{"formula": "PtWGe", "sg": "P4/nmm", "xc": "DFT-PBEsol", "K0 [GPa]": 164}
{"formula": "TaBaNO2", "sg": "P4mm", "xc": "SevenNet-l3i5 (machine-learned potential)", "K0 [GPa]": 125}
{"formula": "Zn2Cs2AsSb", "sg": "P-6m2", "xc": "PET-OMat-S (machine-learned potential)", "K0 [GPa]": 24}
{"formula": "Si2Sb2Te3Se3", "sg": "P1", "xc": "rVV10", "K0 [GPa]": 28}
{"formula": "MgCaTe2", "sg": "P4/mmm", "xc": "DFT (r2SCAN)", "K0 [GPa]": 44}
{"formula": "ScSe", "sg": "P-6m2", "xc": "DFT (r2SCAN)", "K0 [GPa]": 87}
{"formula": "CoRhMnSi", "sg": "F-43m", "xc": "DFT-PBEsol", "K0 [GPa]": 237}
{"formula": "Al2ZrO5", "sg": "Cmcm", "xc": "MACE-MPA-0 (machine-learned potential)", "K0 [GPa]": 153}